Calculated properties

Compound & Symmetry & Case & Method & Calculated energy gap [eV] \\
\hline
ordered Sn$_{0.5}$Ge$_{0.5}$Se & P2$_1$/m, No. 11 & nanosheet, 1 layer & HSE06@PBE & 1.42 \\